## surface reaction Ni(CO)<sub>2</sub>_ads → Ni(CO)_ads + CO_ads on Ni<sub>2</sub>Al<sub>3</sub>(10-11), Al termination
RPBE//rev-vdW-DF2 results
activation barrier from the adsorbed reactant: 0.83 eV